Simulation summary

amorphous indium gallium oxide with an atomic In:Ga ratio of 1:1, Ga atom (bonded to 4 O; 3.89 Å from the defect) at an O vacancy holding two H (charge +2; as one H on metal and a hydroxyl; the missing O was bonded to 3 In and 1 Ga; nearest metals In at 2.0 Å, In at 2.2 Å, Ga at 2.4 Å, In at 2.8 Å and In at 3.8 Å) by DFT-r2SCAN (remark: not checked against measurements; a learned potential made the glass; without the cell's charged background, about 0.2 eV higher per unit of positive charge; with the core hole its sign may differ) → initial-state chemical shift of the Ga 1s binding energy from its mean in the defect-free film -0.06 eV, initial-state chemical shift of the Ga 1s XPS binding energy from the same atom's defect-free value -0.02 eV
α-quartz SiO2(0001) with 9.7 geminal silanols per nm², ordered monolayer of the aminosilane C11H19NSi (O-H* + R-SiMe2(NMe2) → O-SiMe2R* + HNMe2, R = benzyl), 2.44 molecules per nm², 2 per cell by optB88-vdW on rev-vdW-DF2 geometries (remark: not checked against measurements) → monolayer formation energy per molecule from the uncoated substrate and the vapor (negative values favorable) -1.16 eV
monoclinic hafnium oxide, F-Nb pair (F_O–Nb_Hf), charge +1, spin 1/2, on the O site with 3 Hf at a mean 2.08 Å, about C1 symmetry, nucleus: O with 1 Nb at 2.14 Å and 3 Hf at 2.14 to 2.26 Å, 2.14 Å from the atom with the most spin by r2SCAN on HSE06 geometries → electric quadrupole interaction constant eQV_zz/h of O-17 -1.05 MHz, N↑ − N↓ in the atom's Voronoi cell 0.033 electrons
monoclinic ZrO2(-111) after fluorination to a coverage of 18.0 F/nm², recoil ejection of F from the surface, outward normal impulse on an outermost fluorine atom bound to 1 surface zirconium atom, 1.33 nm² simulation cell at 0 K by HSE06 on r2SCAN geometries (remark: not checked against measurements) → unrelaxed removal energy of neutral F (all atoms fixed) 6.37 eV
AsH3 on an otherwise clean Cu(100) surface, non-dissociative adsorption, θ = 0.99 nm⁻² by vdW-DF2 → shortest bond from adsorbate As to surface Cu 2.59 Å
beta-silicon nitride, Tc on the Si site, charge 0, spin 1/2, about Cs symmetry, nucleus: Si with 4 N at 1.72 to 1.73 Å, 5.32 Å from the atom with the most spin, mean of 2 alike by DD-PBE0 on HSE06 geometries (remark: the isotropic part lacks core polarization) → ²⁹Si isotropic hyperfine coupling constant -2.33 MHz, axial component b of the ²⁹Si hyperfine tensor (A∥ = a + 2b) -0.28 MHz
surface Al(C2H5)3 splitting into Al(C2H5)2 and C2H5, all adsorbed, on Al/Ni-terminated NiAl(110) precovered with 2.4 acac per nm², 1.64 nm² cell, acac: acetylacetonate by rev-vdW-DF2 (remark: this method missed its lab check on clean surfaces' barriers; it binds differently on the clean surface; the clean surface's cell may differ in width) → TS energy shift, covered minus clean surface, gas-referenced 1.21 eV
reaction Mo(CH2CHCH2)Cp(CO)2(g) + 21/2 O2(g) → Mo(s) + 8 CO2(g) + 2 CO(g) + 5 H2O(g) by ωB97M(2) with measured sublimation enthalpies (remark: the same calculation in ωB97M-V missed its lab check) → reaction enthalpy at 298 K -44.85 eV
amorphous In-Ga-Zn oxide (In:Ga:Zn = 4:1:1), O atom (bonded to 3 In and 1 Zn; 2.53 Å from the defect) at an O vacancy (charge +2; the missing O was bonded to 4 In; nearest metals In at 2.2 Å, In at 2.5 Å, In at 2.5 Å, In at 2.6 Å and In at 3.1 Å) by HSE06 on r2SCAN geometries (remark: such values missed their lab check; a learned potential made the glass) → ¹⁷O C_Q -3.81 MHz
an extra Ar atom in amorphous TiSi, mean over cells, without zero-point energy by PBEsol on rescaled r2SCAN geometries (remark: not checked against measurements; a site's energy may be too low, if the glass itself settled; a most stable site has a host atom moved to another place, and a lower one may have been missed; the chain of hops may not join up in DFT; for H in metallic glasses such barriers are mostly above the measured ones; a learned potential made the glass) → energy barrier to diffusion E_diff 2.65 eV
cubic Y2O3 (Ia-3), interstitial O, net spin 1 μB at charge -1 and 0 μB at charge -2 by DFT-HSE06 (remark: one charge is never the lowest (negative U); the host also self-traps holes; from an extrapolated curve; such barriers missed their lab check, and real ones can be far lower) → classical hole capture barrier at charge -2 from the configuration coordinate diagram 0.06 eV
amorphous mixed oxide of indium, gallium and zinc in the atomic proportions 3:2:1, O atom (bonded to 3 In and 1 Ga; 2.72 Å from the defect) at an O vacancy holding two H (charge +2; as one H on metal and a hydroxyl; the missing O was bonded to 2 In and 1 Ga; nearest metals In at 2.0 Å, In at 2.1 Å, Ga at 2.8 Å, Ga at 3.0 Å and Ga at 3.4 Å) by HSE06 on r2SCAN geometries (remark: such values missed their lab check; a learned potential made the glass; the sign means little, as η is near 1) → ¹⁷O C_Q 1.28 MHz